First-principles data

| compound | system | method | remark | d(C–H)_max in the molecule [Å] | mean in-plane outward displacement of the nearest H atoms from the guest (pore widening) [Å] | mean in-plane outward displacement of the nearest B atoms from the guest (pore widening) [Å] | maximum atomic displacement Δr_max within the membrane [Å] | sheet distortion energy ΔE_dist [eV] | net spin magnetic moment μ_s [μB] |
|---|---|---|---|---|---|---|---|---|---|
| one CH4 molecule on free-standing monolayer h-BN with a 16-atom hole (four rings, fused as in pyrene) whose 10 rim atoms each carry one H | the relaxed defect's two sides differ, and one is called the upper, at the transition state for passing through | r²SCAN+rVV10 | the top lies outside the opening, and another way may avoid it | 1.090 | 0.01 | 0.01 | 0.73 | 0.01 | 0.00 |